With transition-state theory with Eckart tunneling on ωB97M-V//ωB97X-D3(BJ), we obtain for the gas-phase insertion CuI + SiCl2 → Cu(SiCl2I) (remark: this method missed its lab check on rates; in ωB97M-V at 300 °C it's limited by collisions, so only an upper bound; overstated, as the saddle lies below the reactants; may be far slower at low pressure) a log10 of the reaction probability per collision (100 °C, high-pressure limit) of 0.0, a log10 of the reaction probability per collision (200 °C, high-pressure limit) of 0.0, a log10 of the reaction probability per collision (300 °C, high-pressure limit) of 0.0 and a log10 of the reaction probability per collision (400 °C, high-pressure limit) of 0.0.

With transition-state theory with Eckart tunneling on ωB97M-V//ωB97X-D3(BJ), we obtain for the reaction of Si(CH3)4 with N2H4 to form Si(CH3)3(NHNH2) and CH4 in the gas phase (remark: this method missed its lab check on rates) a log10 of the reaction probability per collision (100 °C, high-pressure limit) of -33.6, a log10 of the reaction probability per collision (200 °C, high-pressure limit) of -27.5, a log10 of the reaction probability per collision (300 °C, high-pressure limit) of -23.5 and a log10 of the reaction probability per collision (400 °C, high-pressure limit) of -20.6.

Calculations on the reaction of WO(NH2)2F2 with NH3 to form WO(NH2)3F and HF in the gas phase with transition-state theory with Eckart tunneling on ωB97M-V//ωB97X-D3(BJ) (remark: this method missed its lab check on rates) yield a log10 of the reaction probability per collision (100 °C, high-pressure limit) of -10.2, a log10 of the reaction probability per collision (200 °C, high-pressure limit) of -9.0, a log10 of the reaction probability per collision (300 °C, high-pressure limit) of -8.2 and a log10 of the reaction probability per collision (400 °C, high-pressure limit) of -7.6.

Calculations on the gas-phase ligand-exchange reaction PtF6 + TiCl4 → PtClF5 + TiCl3F with transition-state theory with Eckart tunneling on ωB97M-V//ωB97X-D3(BJ) (remark: not checked against measurements; in ωB97M-V at 300 °C it's limited by collisions, so only an upper bound; overstated, as the saddle lies below the reactants; the pair may be trapped as a complex; strong spin-orbit coupling is left out) yield a log10 of the reaction probability per collision (100 °C, high-pressure limit) of 0.0, a log10 of the reaction probability per collision (200 °C, high-pressure limit) of 0.0, a log10 of the reaction probability per collision (300 °C, high-pressure limit) of 0.0 and a log10 of the reaction probability per collision (400 °C, high-pressure limit) of -0.1.

With transition-state theory with Eckart tunneling on ωB97M-V//ωB97X-D3(BJ), we obtain for the gas-phase ligand-exchange reaction ReF6 + SiH2I2 → ReF5I + SiH2FI (remark: not checked against measurements; strong spin-orbit coupling is left out) a log10 of the reaction probability per collision (100 °C, high-pressure limit) of -20.0, a log10 of the reaction probability per collision (200 °C, high-pressure limit) of -17.1, a log10 of the reaction probability per collision (300 °C, high-pressure limit) of -15.1 and a log10 of the reaction probability per collision (400 °C, high-pressure limit) of -13.7.

With transition-state theory with Eckart tunneling on ωB97M-V//ωB97X-D3(BJ), we obtain for vapor-phase GeH2 insertion into a bond of RhCl3 producing Rh(GeH2Cl)Cl2 (remark: this method missed its lab check on rates; in ωB97M-V at 300 °C it's limited by collisions, so only an upper bound; a ground state's spin is unsure; needs a change of spin, so may be far slower; overstated, as the saddle lies below the reactants; may be far slower at low pressure) a log10 of the reaction probability per collision (100 °C, singlet path, high-pressure limit) of 0.0, a log10 of the reaction probability per collision (200 °C, singlet path, high-pressure limit) of 0.0, a log10 of the reaction probability per collision (300 °C, singlet path, high-pressure limit) of 0.0 and a log10 of the reaction probability per collision (400 °C, singlet path, high-pressure limit) of 0.0.

Calculations on gas-phase abstraction from Si(OCH3)4 by atomic oxygen to form Si(OCH2)(OCH3)3 and OH with transition-state theory with Eckart tunneling on ωB97M-V//ωB97X-D3(BJ) yield a log10 of the reaction probability per collision (100 °C, high-pressure limit) of -3.5, a log10 of the reaction probability per collision (200 °C, high-pressure limit) of -3.3, a log10 of the reaction probability per collision (300 °C, high-pressure limit) of -3.2 and a log10 of the reaction probability per collision (400 °C, high-pressure limit) of -3.0.

Calculations on the gas-phase protolysis Pt(CH3)Cp(OH)2 + H2O → PtCp(OH)3 + CH4 with transition-state theory with Eckart tunneling on ωB97M-V//ωB97X-D3(BJ) (remark: this method missed its lab check on rates) yield a log10 of the reaction probability per collision (100 °C, high-pressure limit) of -32.7, a log10 of the reaction probability per collision (200 °C, high-pressure limit) of -26.9, a log10 of the reaction probability per collision (300 °C, high-pressure limit) of -23.1 and a log10 of the reaction probability per collision (400 °C, high-pressure limit) of -20.4.

With transition-state theory with Eckart tunneling on ωB97M-V//ωB97X-D3(BJ), we obtain for the reaction of RuOF4 with H2O2 to form RuO(OOH)F3 and HF in the gas phase (remark: this method missed its lab check on rates) a log10 of the reaction probability per collision (100 °C, high-pressure limit) of -5.8, a log10 of the reaction probability per collision (200 °C, high-pressure limit) of -5.6, a log10 of the reaction probability per collision (300 °C, high-pressure limit) of -5.5 and a log10 of the reaction probability per collision (400 °C, high-pressure limit) of -5.4.

Calculations on the gas-phase reaction Hf(CH3O)3Cp + SiH(OSiH3)3 → HfH(CH3O)3 + Si(OSiH3)3(cyclo[CHCHCHCHCH]) (second reactant: a molecular model of a hydride; surface modeled: silica) with transition-state theory with Eckart tunneling on ωB97M-V//ωB97X-D3(BJ) (remark: not checked against measurements; another of the model's groups binds in the highest saddle, which may lie too low) yield a log10 of the reaction probability per collision (100 °C, high-pressure limit) of -22.1, a log10 of the reaction probability per collision (200 °C, high-pressure limit) of -19.1, a log10 of the reaction probability per collision (300 °C, high-pressure limit) of -17.1 and a log10 of the reaction probability per collision (400 °C, high-pressure limit) of -15.6.

Calculations on the gas-phase ligand-exchange reaction WBr5 + SiCl4 → WBr4Cl + SiBrCl3 with transition-state theory with Eckart tunneling on ωB97M-V//ωB97X-D3(BJ) (remark: not checked against measurements; strong spin-orbit coupling is left out) yield a log10 of the reaction probability per collision (100 °C, high-pressure limit) of -19.2, a log10 of the reaction probability per collision (200 °C, high-pressure limit) of -16.5, a log10 of the reaction probability per collision (300 °C, high-pressure limit) of -14.7 and a log10 of the reaction probability per collision (400 °C, high-pressure limit) of -13.4.

Calculations on the reaction of WO(OH)2F2 with H2O to form WO(OH)3F and HF in the gas phase with transition-state theory with Eckart tunneling on ωB97M-V//ωB97X-D3(BJ) (remark: this method missed its lab check on rates) yield a log10 of the reaction probability per collision (100 °C, high-pressure limit) of -5.7, a log10 of the reaction probability per collision (200 °C, high-pressure limit) of -5.6, a log10 of the reaction probability per collision (300 °C, high-pressure limit) of -5.5 and a log10 of the reaction probability per collision (400 °C, high-pressure limit) of -5.4.

Calculations on the gas-phase ligand exchange WOF4 + SiH(CH3)3 → WH(O)F3 + SiF(CH3)3 with transition-state theory with Eckart tunneling on ωB97M-V//ωB97X-D3(BJ) (remark: not checked against measurements) yield a log10 of the reaction probability per collision (100 °C, high-pressure limit) of -13.1, a log10 of the reaction probability per collision (200 °C, high-pressure limit) of -11.5, a log10 of the reaction probability per collision (300 °C, high-pressure limit) of -10.4 and a log10 of the reaction probability per collision (400 °C, high-pressure limit) of -9.7.

Calculations on the reaction of W(CH3O)2F4 with CH3OH to form W(CH3O)3F3 and HF in the gas phase with transition-state theory with Eckart tunneling on ωB97M-V//ωB97X-D3(BJ) (remark: this method missed its lab check on rates) yield a log10 of the reaction probability per collision (100 °C, high-pressure limit) of -13.0, a log10 of the reaction probability per collision (200 °C, high-pressure limit) of -11.5, a log10 of the reaction probability per collision (300 °C, high-pressure limit) of -10.5 and a log10 of the reaction probability per collision (400 °C, high-pressure limit) of -9.8.

With transition-state theory with Eckart tunneling on ωB97M-V//ωB97X-D3(BJ), we obtain for the gas-phase ligand-exchange reaction ZrH2Cl2 + SiH4 → ZrH3Cl + SiH3Cl (remark: not checked against measurements) a log10 of the reaction probability per collision (100 °C, high-pressure limit) of -19.0, a log10 of the reaction probability per collision (200 °C, high-pressure limit) of -15.9, a log10 of the reaction probability per collision (300 °C, high-pressure limit) of -13.9 and a log10 of the reaction probability per collision (400 °C, high-pressure limit) of -12.5.

Calculations on vapor-phase SiCl2 insertion into a bond of RhH(CO)4 producing Rh(SiHCl2)(CO)4 with transition-state theory with Eckart tunneling on ωB97M-V//ωB97X-D3(BJ) (remark: this method missed its lab check on rates; may be far slower at low pressure) yield a log10 of the reaction probability per collision (100 °C, high-pressure limit) of -15.3, a log10 of the reaction probability per collision (200 °C, high-pressure limit) of -13.2, a log10 of the reaction probability per collision (300 °C, high-pressure limit) of -11.9 and a log10 of the reaction probability per collision (400 °C, high-pressure limit) of -10.9.

With transition-state theory with Eckart tunneling on ωB97M-V//ωB97X-D3(BJ), we obtain for the gas-phase abstraction Sc(Me-amd)3 + OH → Sc(CH3NC(CH2)NCH3)(Me-amd)2 + H2O (Me-amd: N,N'-dimethylacetamidinate) (remark: not checked against measurements; overstated, as the saddle lies below the reactants) a log10 of the reaction probability per collision (100 °C, high-pressure limit) of -3.3, a log10 of the reaction probability per collision (200 °C, high-pressure limit) of -3.7, a log10 of the reaction probability per collision (300 °C, high-pressure limit) of -3.9 and a log10 of the reaction probability per collision (400 °C, high-pressure limit) of -4.0.

With transition-state theory with Eckart tunneling on ωB97M-V//ωB97X-D3(BJ), we obtain for the gas-phase protolysis NbCp(CO)4 + N2H4 → Nb(NH2NH)(CO)4 + CpH (remark: this method missed its lab check on rates) a log10 of the reaction probability per collision (100 °C, high-pressure limit) of -26.2, a log10 of the reaction probability per collision (200 °C, high-pressure limit) of -21.9, a log10 of the reaction probability per collision (300 °C, high-pressure limit) of -19.1 and a log10 of the reaction probability per collision (400 °C, high-pressure limit) of -17.1.

With transition-state theory with Eckart tunneling on ωB97M-V//ωB97X-D3(BJ), we obtain for the reaction of AlH(CH3)F with HF to form AlHF2 and CH4 in the gas phase (remark: this method missed its lab check on rates; overstated, as the saddle lies below the reactants) a log10 of the reaction probability per collision (100 °C, high-pressure limit) of -1.2, a log10 of the reaction probability per collision (200 °C, high-pressure limit) of -1.7, a log10 of the reaction probability per collision (300 °C, high-pressure limit) of -2.1 and a log10 of the reaction probability per collision (400 °C, high-pressure limit) of -2.3.

Calculations on the gas-phase reaction Al(CH3CH(CH3)O)(CH3)2 + SiCl(OSiH3)3 → Al(CH3CH(CH3)O)(CH3)Cl + Si(CH3)(OSiH3)3 (second reactant: a molecular model of a chloride; surface modeled: silica) with transition-state theory with Eckart tunneling on ωB97M-V//ωB97X-D3(BJ) (remark: not checked against measurements; the pair has a much lower bound form, so the molecule may stay on the site instead; another of the model's groups binds in the highest saddle, which may lie too low) yield a log10 of the reaction probability per collision (100 °C, high-pressure limit) of -16.0, a log10 of the reaction probability per collision (200 °C, high-pressure limit) of -14.6, a log10 of the reaction probability per collision (300 °C, high-pressure limit) of -13.5 and a log10 of the reaction probability per collision (400 °C, high-pressure limit) of -12.8.

Calculations on the gas-phase oxidative addition Ru(cod)(CO)2 + H2O → RuH(cod)(OH)(CO)2 (cod: 1,5-cyclooctadiene) with transition-state theory with Eckart tunneling on ωB97M-V//ωB97X-D3(BJ) (remark: this method missed its lab check on rates; may be far slower at low pressure) yield a log10 of the reaction probability per collision (100 °C, high-pressure limit) of -14.8, a log10 of the reaction probability per collision (200 °C, high-pressure limit) of -12.8, a log10 of the reaction probability per collision (300 °C, high-pressure limit) of -11.5 and a log10 of the reaction probability per collision (400 °C, high-pressure limit) of -10.5.

With transition-state theory with Eckart tunneling on ωB97M-V//ωB97X-D3(BJ), we obtain for the gas-phase ligand exchange Ru(MeCp)2 + Al(CH3)3 → Ru(MeCp)(CH3) + Al(MeCp)(CH3)2 (remark: not checked against measurements; in ωB97M-V at 300 °C it's limited by the products' separation, so only an upper bound; one step's saddle wasn't found in DFT) a log10 of the reaction probability per collision (100 °C, high-pressure limit) of -39.7, a log10 of the reaction probability per collision (200 °C, high-pressure limit) of -30.8, a log10 of the reaction probability per collision (300 °C, high-pressure limit) of -25.0 and a log10 of the reaction probability per collision (400 °C, high-pressure limit) of -20.9.

With transition-state theory with Eckart tunneling on ωB97M-V//ωB97X-D3(BJ), we obtain for gas-phase abstraction from Sn(CH3)4 by atomic chlorine to form Sn(CH2)(CH3)3 and HCl a log10 of the reaction probability per collision (100 °C, high-pressure limit) of -0.4, a log10 of the reaction probability per collision (200 °C, high-pressure limit) of -0.7, a log10 of the reaction probability per collision (300 °C, high-pressure limit) of -0.9 and a log10 of the reaction probability per collision (400 °C, high-pressure limit) of -1.0.

Calculations on the gas-phase abstraction Ta(CH3)3Cl2 + Cl → Ta(CH2)(CH3)2Cl2 + HCl with transition-state theory with Eckart tunneling on ωB97M-V//ωB97X-D3(BJ) (remark: not checked against measurements; overstated, as the saddle lies below the reactants) yield a log10 of the reaction probability per collision (100 °C, high-pressure limit) of -0.7, a log10 of the reaction probability per collision (200 °C, high-pressure limit) of -1.0, a log10 of the reaction probability per collision (300 °C, high-pressure limit) of -1.2 and a log10 of the reaction probability per collision (400 °C, high-pressure limit) of -1.3.